Computed values

| Compound | Space group | System | Functional | Remark | Result |
|---|---|---|---|---|---|
| N₆W₅Zr | P3̄1m, #162 | - | PW91 | - | density of states within about 0.4 eV of the Fermi level 0.436 states/eV per atom |
| Ru3O4 | Fd-3m | - | DFT (PBEsol) | - | density of states within about 0.4 eV of the Fermi level 1.047 states/eV per atom; spin polarisation near the Fermi level -12.93 %; largest spin moment on one atom 0.399 μB |
| 1T'-MoTe₂ | - | +2% isotropic strain within the (001) plane | PBE+D3(BJ) | - | density of states within about 0.4 eV of the Fermi level 0.384 states/eV per atom; energy relative to the unstrained cell 8.974 meV/atom; mean in-plane stress, positive in tension 3.003 GPa |
| TaNbC2 | P-3m1 | - | DFT-LDA | - | density of states within about 0.4 eV of the Fermi level 0.329 states/eV per atom |
| AlFe₂O₉Ru₃ | Cmmm, #65 | - | DFT (PBEsol) | not the ground state; doubtful | density of states within about 0.4 eV of the Fermi level 0.811 states/eV per atom; spin polarisation near the Fermi level -15.74 %; largest spin moment on one atom 3.255 μB |
| PbSSi₂ | Cm, #8 | at 1.5 GPa | rSCAN | - | density of states within about 0.4 eV of the Fermi level 0.280 states/eV per atom |
| MoS₈Ti₂W | P3m1, #156 | under +1.2% shear between [11̄00] and [112̄0] | GFN1-xTB (tight binding) | - | density of states within about 0.4 eV of the Fermi level 0.385 states/eV per atom; energy relative to the unstrained cell 0.408 meV/atom; shear stress 0.628 GPa |
| Co₃NiSi₈ | Pm3̄m, #221 | +2.4% uniaxial deformation along [001] | r2SCAN meta-GGA | - | density of states within about 0.4 eV of the Fermi level 0.289 states/eV per atom |